According to RPBE, the coincidence interface of C54 TiSi2(001) with Ru(0001) (matched at 1:3 surface cells, rotated by 29.9°, Ru strained by 2% and 1.4%, with a the shortest axis and c the longest) (remark: not checked against measurements; an idealized interface) has a work of separation between the interfacial TiSi2 layer and the rest of the TiSi2 of 2.95 J/m^2.
At the rev-vdW-DF2 level, the coincidence interface of C54 TiSi2(001) with two sheets of graphene (matched at 1:4 surface cells, rotated by 0.1°, graphene strained by -2.8% and -3.4%, with a the shortest axis and c the longest) (remark: not checked against measurements; an idealized interface; the partner is strained, as a thick film wouldn't be; a lower structure may exist) shows a work of separation between the interfacial TiSi2 layer and the rest of the TiSi2 of 3.53 J/m^2.
According to RPBE, the coincidence interface of C54 TiSi2(001) with Si-terminated 3C-SiC(111) (lattice-matched with 3:7 surface cells at a relative rotation of 10.7°, SiC lattice strained 1.6% and 1%, lattice parameters ordered a < b < c) (remark: not checked against measurements; an idealized interface) has a work of separation between the interfacial TiSi2 layer and the rest of the TiSi2 of 2.45 J/m^2.